DFT results

With WC, we obtain for Hg4SnSe2Te3 (No. 166) a calculated bandgap of 0.00 eV.
With PBEsol+DMFT, we obtain for VTiNbS6 (No. 8) (-1.5% uniaxial strain along [010]) a calculated bandgap of 0.00 eV.
With HSE06+D3, we obtain for C13H16Ru (No. 19) (at 8 GPa) a calculated bandgap of 4.18 eV.
With HSE06, we obtain for MnPd4Cu3Ni (Fmm2) (at 2 GPa) a calculated bandgap of 0.00 eV.
With PBE0, we obtain for YLuO3 (No. 62) (+1.5% biaxial strain in the (100) plane) a calculated bandgap of 6.60 eV.
With revTPSS, we obtain for ZrSnPtS6 (No. 156) (+1% biaxial strain in the (0001) plane) a calculated bandgap of 0.76 eV.
With PBEsol, we obtain for PtTi4Al5 (No. 83) (+1.2% uniaxial strain along [001]) a calculated bandgap of 0.00 eV.
With HSE06, we obtain for Sr3Ca3HfO8 (C2/m) (+2% uniaxial strain along [001]) a calculated bandgap of 5.39 eV.